DFT results

DFT-PBEsol gives ErNiSn (P63mc) (compare: structure) (remark: 4f levels left out) a band gap in PBEsol of 0.00 eV.
DFT-PBEsol gives Bi2Pt3Sn (P63/mmc) (compare: mixture) a band gap in PBEsol of 0.00 eV.
DFT-PBEsol gives SSc2Si2SrY2 (P4/nmm) (compare: mixture) a band gap in PBEsol of 0.00 eV.
DFT-PBEsol gives NiPt2 (P-3m1) (compare: elements) a band gap in PBEsol of 0.00 eV.
DFT-PBEsol predicts that Ag2La5Sb (I4/mcm) (compare: mixture) has a band gap in PBEsol of 0.00 eV.
DFT-PBEsol predicts that Al3O4(OH) (Cc) (compare: mixture) has a band gap in PBEsol of 5.85 eV.
DFT-PBEsol predicts that CuF32Sr3Y8 (Cm) (compare: mixture) has a band gap in PBEsol of 1.36 eV.
DFT-PBEsol gives NaHgVO4 (Imma) (compare: mixture) a band gap in PBEsol of 1.77 eV.